First-principles data

crystal  symmetry  method  result
Sc₃ZrP₄  Cmmm, #65  DFT (r2SCAN)  number of 3d electrons per scandium atom in filled states 1.8; number of 4d electrons per zirconium atom in filled states 2.9; number of 3p electrons per phosphorus atom in filled states 4.0; P 3p-band center vs. E_F (occupied states) -3.32 eV
C₁₇H₁₀FN₃O₂  P1̄, #2  r2SCAN+rVV10  number of 2p electrons per carbon atom in filled states 2.7; occupied C 2p band center relative to the valence band maximum -5.16 eV; number of 1s electrons per hydrogen atom in filled states 0.7; occupied H 1s band center relative to the valence band maximum -6.15 eV; number of 2p electrons per oxygen atom in filled states 4.4; occupied O 2p band center relative to the valence band maximum -4.53 eV